MACE-MPA-0 (machine-learned potential) predicts that FeCoNi3Pt3 [No. 12] (remark: doubtful: the cell and its end members may not have kept one structure) has an energy relative to the composition-weighted average of FeCoPt6 and FeCoNi6 in their Fm-3m forms of -31.13 meV/atom.